DFT results

copper dialuminide (CuAl2) (I4/mcm, #140) was studied in DFT-PBEsol (remark: not checked against measurements), where its Schottky defect formation energy per formula unit (defects far apart) equals 3.53 eV, its antisite pair formation energy (defects far apart) equals 1.37 eV, its Cu Frenkel pair formation energy (defects far apart) equals 2.05 eV and its Al Frenkel pair formation energy (defects far apart) equals 3.55 eV.
Within DFT-r2SCAN, hydrogen interstitial defect in a-In-Ga-O, In/Ga = 1/2 (charge -1, with H bonded to In at 1.86 Å, In at 1.97 Å, and 2.58 Å from the nearest O) (remark: a learned potential made the glass; this method's wavenumbers just missed their lab check) is found to have a highest harmonic wavenumber of H of 1338 cm-1 and a Bader charge of H of -0.41 e.
Within DFT-r2SCAN, an N vacancy near the interface of Si3N4 on the polar faces of GaN (1.2 Å into the amorphous Si3N4 from interface 1, the Ga face, (0001), of GaN against Si3N4, total charge +1, reaction: the N vacancy + H2 → 2 H on its cations) (remark: one path at one site in one model; only H's modes are counted; not checked against measurements) is found to have a zero-point correction to the forward barrier (with hydrogen) of -0.041 eV, a zero-point correction to the forward barrier (with deuterium) of -0.029 eV, a zero-point correction to the reverse barrier (with hydrogen) of -0.088 eV, a zero-point correction to the reverse barrier (with deuterium) of -0.063 eV, a zero-point correction to the reaction energy (with hydrogen) of 0.048 eV and a zero-point correction to the reaction energy (with deuterium) of 0.034 eV.
Within r2SCAN + Landauer transport, Mn at the symmetric (10-12)[1-210] tilt GB in Ru (hcp) (substituting for Ru, 5.84 solute atoms per nm²) (remark: this method missed its lab check on pure metals' clean boundaries; the functionals differ widely on the added resistance; what a magnetic solute adds depends strongly on the functional; the functionals differ on the solute's moment; may not be converged) is found to have a specific resistance of one spin channel alone (spin up) of 1.08 fΩ m² and a specific resistance of one spin channel alone (spin down) of 1.15 fΩ m².
Within RPBE//rev-vdW-DF2, scission of surface-bound Ni(CO)2 into surface-bound Ni(CO) and CO on the Al/Ni termination of NiAl(110) is found to have an activation barrier from the adsorbed reactant of 0.47 eV.
Within r2SCAN+rVV10, polar o-HfO2 (Pca2_1) with a cation sublattice that is 12.5% W and 6.25% vacant, the vacancies compensating the W (stress-free, one quasi-random Hf26W4O64 cell, uniform polarization reversal with the polar and spacer layers swapping roles) is found to have a volume per cation site (at the transition state) of 34.64 Å³ and a calculated band gap (at the transition state) of 3.22 eV.
the reaction CH3C(CH2)CH2* + O* → CH3C(CH)CH2* + OH* on the Mo(110) surface was studied in rev-vdW-DF2 (remark: not checked against measurements), where its reaction energy (each species adsorbed separately) equals 0.75 eV.
AlH3(N(CH3)3) adsorbed on Al/Sc-terminated Al3Sc(111) precovered with 16.4 Al per nm² (1.16 nm² cell) was studied in r2SCAN+rVV10//rev-vdW-DF2 (remark: the same calculation in rev-vdW-DF2 missed its lab check on clean surfaces; the surface itself rearranges; an adsorbed state may be short-lived; it may split as it lands), where its change in adsorption energy from the clean surface (positive if weaker) equals 0.36 eV.
the (3 3 10)[1-10] symmetric tilt grain boundary in C11b MoSi2 was studied in r2SCAN + Landauer transport (remark: this method missed its lab check on pure metals' clean boundaries; sensitive to the cell, as the crystal has few channels; may not be converged), where its specific resistance equals 15.9 fΩ m², its mean electron reflection probability equals 68.3 % and its Landauer conductance per area equals 0.04297 ×10¹⁵ S/m².
Within transition-state theory with Eckart tunneling on r2SCAN-D4//ωB97X-D3(BJ), the metathesis reaction MoOF4 + AlH3 → MoH(O)F3 + AlH2F in the gas phase (remark: not checked against measurements; in ωB97M-V at 300 °C it's limited by collisions, so only an upper bound; overstated, as the saddle lies below the reactants; the pair may be trapped as a complex) is found to have a log10 of the rate constant in cm³ molecule⁻¹ s⁻¹ (100 °C, high-pressure limit) of -9.4, a log10 of the rate constant in cm³ molecule⁻¹ s⁻¹ (200 °C, high-pressure limit) of -9.3, a log10 of the rate constant in cm³ molecule⁻¹ s⁻¹ (300 °C, high-pressure limit) of -9.3 and a log10 of the rate constant in cm³ molecule⁻¹ s⁻¹ (400 °C, high-pressure limit) of -9.2.
Within DFT-HSE06, HfPtSi (Pnma) (r2SCAN structure, axes b < a < c) (remark: its Fermi surface is small, so slight doping could change this greatly) is found to have a product ρλ of resistivity and mean free path (constant mean free path, along a) of 224 ×10⁻¹⁶ Ω m², a product ρλ of resistivity and mean free path (constant mean free path, along b) of 116 ×10⁻¹⁶ Ω m², a product ρλ of resistivity and mean free path (constant mean free path, along c) of 248 ×10⁻¹⁶ Ω m² and a product ρλ of resistivity and mean free path (constant mean free path, from the conductivity's mean over directions) of 175 ×10⁻¹⁶ Ω m².
gaseous ZnCl(NHMe) was studied in PBE0-D3(BJ), where its Zn-Cl distance (centre to ligand) equals 2.074 Å, its Zn-N distance (centre to ligand) equals 1.794 Å, its intrinsic atomic orbital charge on the central Zn equals 1.33 e and its Bader charge on the central Zn equals 1.08 e.